Task: estimate the the study of doping limits (r2SCAN, against HSE06's band edges) result for the strontium sulfide SrS3 [No. 7].
Answer: p-type dopability limit above the valence band edge -1.03 eV

Q: What does the study of doping limits (r2SCAN+rVV10, against HSE06's band edges) give for Hg2CdSeS2 [No. 119]?
A: The p-type dopability limit above the valence band edge is 0.04 eV, the E_C − E_F at the n-type doping limit is -0.74 eV and the lower of the two doping limits, each measured into the gap from its band edge is -0.74 eV.

Task: estimate the the study of doping limits (r2SCAN, against HSE06's band edges) result for MgB9N [R-3m].
Answer: p-type dopability limit above the valence band edge -0.57 eV and E_C − E_F at the n-type doping limit 0.04 eV

Q: What does the study of doping limits (r2SCAN, against HSE06's band edges) give for the zinc molybdenum oxide ZnMoO4 [No. 12]?
A: The p-type dopability limit above the valence band edge is 1.69 eV.

Q: What does the study of doping limits (r2SCAN, against HSE06's band edges) give for In2SeS2 [No. 141]?
A: The p-type dopability limit above the valence band edge is 0.47 eV and the E_C − E_F at the n-type doping limit is -0.50 eV.

Task: estimate the the study of doping limits (r2SCAN+rVV10, against HSE06's band edges) result for rucklidgeite (PbBi2Te4) [R-3m].
Answer: p-type dopability limit above the valence band edge 0.19 eV and E_C − E_F at the n-type doping limit 0.41 eV

Task: estimate the the study of doping limits (r2SCAN+rVV10, against HSE06's band edges) result for Ag2SnTeS2 [No. 44].
Answer: p-type dopability limit above the valence band edge -0.16 eV

Q: What does the study of doping limits (r2SCAN, against HSE06's band edges) give for AgGePS [No. 29]?
A: The p-type dopability limit above the valence band edge is 0.01 eV and the E_C − E_F at the n-type doping limit is 0.32 eV.

Task: estimate the the study of doping limits (r2SCAN, against HSE06's band edges) result for Mg2GaPN4 [Pc].
Answer: p-type dopability limit above the valence band edge 1.47 eV, E_C − E_F at the n-type doping limit 1.68 eV and larger of the doping-limit offsets E_C − E_lim(n) and E_lim(p) − E_V 1.68 eV

Task: estimate the the study of doping limits (r2SCAN+rVV10, against HSE06's band edges) result for BaCaSn [Pnma].
Answer: p-type dopability limit above the valence band edge -0.52 eV, E_C − E_F at the n-type doping limit -0.86 eV and lower of the two doping limits, each measured into the gap from its band edge -0.86 eV

Task: estimate the the study of doping limits (r2SCAN, against HSE06's band edges) result for the tantalum niobium vanadium oxide TaNb3V4O20 [No. 6].
Answer: p-type dopability limit above the valence band edge 1.90 eV

Q: What does the study of doping limits (r2SCAN, against HSE06's band edges) give for Ba2GaGeP [No. 11]?
A: The p-type dopability limit above the valence band edge is -0.13 eV and the E_C − E_F at the n-type doping limit is -0.49 eV.

Task: estimate the the study of doping limits (r2SCAN, against HSE06's band edges) result for AgCuHgGeTe4 [No. 82].
Answer: p-type dopability limit above the valence band edge -0.01 eV and E_C − E_F at the n-type doping limit 0.106 eV

Task: estimate the the study of doping limits (r2SCAN, against HSE06's band edges) result for Ag2SnTe2S [No. 9].
Answer: p-type dopability limit above the valence band edge -0.03 eV

Q: What does the study of doping limits (r2SCAN, against HSE06's band edges) give for the thallium lanthanum oxide Tl3LaO6 [No. 206]?
A: The p-type dopability limit above the valence band edge is 1.70 eV and the E_C − E_F at the n-type doping limit is -1.32 eV.

Task: estimate the the study of doping limits (r2SCAN+rVV10, against HSE06's band edges) result for InSiTe3 [No. 148].
Answer: p-type dopability limit above the valence band edge 0.13 eV and E_C − E_F at the n-type doping limit -0.248 eV

Task: estimate the the study of doping limits (r2SCAN, against HSE06's band edges) result for the magnesium mercury telluride MgHgTe2 [No. 160].
Answer: p-type dopability limit above the valence band edge 0.02 eV

Task: estimate the the study of doping limits (r2SCAN, against HSE06's band edges) result for HfGeO4 [No. 141].
Answer: p-type dopability limit above the valence band edge 1.42 eV and E_C − E_F at the n-type doping limit 1.12 eV

Task: estimate the the study of doping limits (r2SCAN+rVV10, against HSE06's band edges) result for Al2Te2Se [No. 9].
Answer: p-type dopability limit above the valence band edge 0.38 eV

Q: What does the study of doping limits (r2SCAN+rVV10, against HSE06's band edges) give for CdBe2Te3 [Cc]?
A: The p-type dopability limit above the valence band edge is -0.69 eV and the E_C − E_F at the n-type doping limit is 0.88 eV.

Task: estimate the the study of doping limits (r2SCAN, against HSE06's band edges) result for Ca3GeH2 [No. 63].
Answer: p-type dopability limit above the valence band edge -0.17 eV

Q: What does the study of doping limits (r2SCAN, against HSE06's band edges) give for the potassium strontium zinc oxide K2SrZn2O4 [No. 52]?
A: The p-type dopability limit above the valence band edge is 0.98 eV and the E_C − E_F at the n-type doping limit is 1.31 eV.

Task: estimate the the study of doping limits (r2SCAN, against HSE06's band edges) result for cubic antiperovskite Ca3SbN.
Answer: p-type dopability limit above the valence band edge -0.33 eV and E_C − E_F at the n-type doping limit -1.002 eV

Q: What does the study of doping limits (r2SCAN+rVV10, against HSE06's band edges) give for Ti(CO3)2 [No. 205]?
A: The p-type dopability limit above the valence band edge is 1.27 eV and the E_C − E_F at the n-type doping limit is -0.17 eV.